When Ag<sub>5</sub>Al<sub>4</sub> in P-1 is calculated with r2SCAN, the maximum ρλ over the transport axes is 17.0 ×10⁻¹⁶ Ω m².
When Li<sub>2</sub>MnCl<sub>6</sub> in P2<sub>1</sub>/c is calculated with HSE06, the size of the largest magnetic moment inside any manganese atomic sphere is 3.19 μB.
When K<sub>2</sub>Nb<sub>3</sub>O<sub>5</sub>Cl<sub>7</sub> in C2/c is calculated with r2SCAN shifted to the HSE06 gap, the index of refraction for c-polarized light (589 nm) is 1.99, the n<sub>b</sub>(589 nm) is 2.00 and the refractive index along a* (λ = 589 nm) is 2.08.
When TbSb2O4Cl in P4/mmm is calculated with r2SCAN, the energy separation ΔE to the next valence band is 0.86 eV.